First-principles data

## Eu1 Ge1 Pt1 (001) surface (P213), thickness t = 6.5 Å
DFT-PBEsol results
remark: doubtful: the cells may differ in a second way, such as a distortion that only some of them made, so their differences needn't come from the stated change
vacuum work function: 3.82 eV

## As1 Ba2 Ge2 Se7 Sr2 (P1), closely spaced dopants
DFT (r2SCAN) results
remark: doubtful: the reference from which the result counts may be unsound
pair interaction energy E_int (negative values indicate attraction): -0.993 eV

## Co2 Fe1 (P-3m1)
PBEsol+DMFT results
theoretical energy gap: 0.00 eV

## S1 Sb1 Sc1 (P4/nmm)
PET-OMAD-S (machine-learned potential) results
cell volume per atom: 21.0 Å³/atom

## bismuth orthoborate (P21/c), point defect As_Bi, 1 out of 8
DFT (LDA) results
remark: doubtful: it includes the strain energy of another functional's geometry
ΔE_sub: 1.39 eV

## Ga3 Mn2 Ti1 (Cmmm)
DFT-PBEsol results
cell volume per atom: 13.7 Å³/atom

## F1 Mg2 N1 (110) surface (I41/amd), thickness t = 8.9 Å
DFT-PBEsol results
γ_surf: 2.15 J m-2

## Mo1 V2 (110) surface (I4/mmm), thickness t = 8.5 Å
r²SCAN+SOC results
γ_surf: 2.70 J m-2

## AcOBr (P4/nmm), (100) surface, 6.4 Å film
MACE-MPA-0 (machine-learned potential) results
γ_surf: 0.65 J m-2

## Zr4AlC3 (P63/mmc)
hybrid DFT (HSE06) results
density of states N(E) averaged over approximately EF ± 0.4 eV: 0.197 states/eV per atom

## N5 Nb1 Zr4 (R-3m), neutral point defect Vac_Zr (site 2 of 2), 30-atom supercell, elemental reference states
SevenNet-l3i5 (machine-learned potential) results
ΔEf: 2.82 eV

## As2 Ca1 Mn2 (P-3m1), point defect Bi_As, 1 out of 12
DFT (r2SCAN) results
unit-cell edge length a: 4.258 angstrom
cell parameter along the c axis: 7.026 angstrom
average of the 4 shortest interatomic distances from the doping site: 2.773 angstrom
relative change in mean atomic volume: 2.418 %